First-principles data

According to rVV10, VSe₂ (vanadium diselenide) [R3̄m] has a density of states within about 0.2 eV of the Fermi level of 0.518 states/eV per atom, a mean Fermi velocity of 3.002 10⁵ m/s, a spin polarisation near the Fermi level of 2.16 % and a largest spin moment on one atom of 0.807 μB.